K₂MgSnTe₄ in I-42m, (100) slab, 12.8 Å thick film / PBEsol / theoretical minimum direct band gap: 1.247 eV
AlAsSZn in R3m / HSE06 / theoretical minimum direct band gap: 2.210 eV
C₂N₂H₅Cl in Cmc2₁, two-dimensional (2D) nanosheet, number of layers: 2 / rVV10 / theoretical minimum direct band gap: 3.945 eV
K₂Mg₂O₇Si₂ in P-31m, (10-10) slab, 13.2 Å thick film / HSE06 / theoretical minimum direct band gap: 4.632 eV
ordered GaP₀.₈Sb₀.₂ in Cm, (010) slab, 7.9 Å thick film / PBEsol / theoretical minimum direct band gap: 1.184 eV
tetragonal hafnium(IV) oxide / LDA / theoretical minimum direct band gap: 4.655 eV [lab value: HfO2 (phase not stated): smallest direct gap = 5.9 eV]
CaF₄H₂ in Fddd, (010) slab, 12.6 Å thick film / HSE06 / theoretical minimum direct band gap: 9.207 eV
Cu₂S₂SeSi in Imm2, (010) slab, 11.0 Å thick film / HSE06 / theoretical minimum direct band gap: 1.480 eV
H₂SSeY₂ in P-3m1, (11-20) slab, 7.5 Å thick film / HISS / theoretical minimum direct band gap: 3.368 eV
GaNbO4 in I41md, (110) surface, 9.3 Å film / vdW-DF3-opt2 / theoretical minimum direct band gap: 2.560 eV
BN₂Sc in P3m1, (11-20) slab, 4.6 Å thick film / HSE06 / theoretical minimum direct band gap: 2.223 eV
Br₆GeTlY in P312, (11-20) slab, 3.6 Å thick film / HSE06 (remark: doubtful: the cell's symmetry or starting geometry may have kept it from a lower structure) / theoretical minimum direct band gap: 3.644 eV